With PBE+U, we obtain for Zr<sub>2</sub>V<sub>6</sub>PbO<sub>18</sub> [P-1] a lattice constant a of 6.641 Å, a lattice constant b of 6.819 Å and a lattice constant c of 7.011 Å.

With rSCAN, we obtain for RuIr [P-6m2] an energy of formation of -0.02 eV/atom.